First-principles data

Crystal	Symmetry	Case	Method	Remark	Result
orthorhombic Cu<sub>3</sub>AsS<sub>4</sub>	-	cobalt substituting for arsenic, 1/4 substitution	r2SCAN	-	substitution energy -0.28 eV
Ta<sub>3</sub>NbP<sub>4</sub>	Imm2, no. 44	-	PBEsol	-	density of states within about 0.4 eV of the Fermi level 0.228 states/eV per atom
FeSi-type PdAl	-	iridium substituting for aluminum, 1/16 substitution	LDA	doubtful: it includes the strain energy of another functional's geometry	substitution energy 2.87 eV
La<sub>8</sub>As<sub>5</sub>P	I-4, no. 82	-	HSE03	-	density of states within about 0.4 eV of the Fermi level 0.778 states/eV per atom
Sc<sub>3</sub>PdCu<sub>8</sub>	P3m1, no. 156	neutral palladium on the copper site (site 1 of 4), 36 atoms/cell	PBEsol	-	density of states within about 0.4 eV of the Fermi level 0.606 states/eV per atom
(11-20)-oriented YAgS<sub>2</sub> surface	P3m1, no. 156	10.0 Å slab	r2SCAN	-	electron affinity 2.79 eV
fluorite-type PtSn<sub>2</sub>	-	indium substituting for platinum, 1/8 substitution	OFR2	doubtful	density of states within about 0.4 eV of the Fermi level 0.470 states/eV per atom
Sc<sub>2</sub>Pt<sub>4</sub>AlSi<sub>3</sub>	P-4m2, no. 115	neutral interstitial scandium, 40-atom supercell, referenced to the pure elements	MS-PBEl	doubtful: it includes the strain energy of another functional's geometry	formation energy 2.78 eV
(11-20)-oriented CaCuSb surface	P6<sub>3</sub>/mmc, no. 194	8.8 Å slab	HSE06	-	electron affinity 2.88 eV
Pt<sub>3</sub>GeBi<sub>5</sub>	-	(10-10)-oriented slab, film thickness ~11 Å, plane indexed on the ordered lattice, Sb replacing the outermost Bi atoms	TASK	-	work function 4.45 eV
(0001)-oriented La<sub>3</sub>Co<sub>3</sub>Bi surface	P6<sub>3</sub>/m, no. 176	8.5 Å slab	HSE06	-	magnetic moment 0.28 μB per atom
Y5Au4Al	P4/mmm	(101) surface, 10.5 Å film	HSE06	-	work function 3.57 eV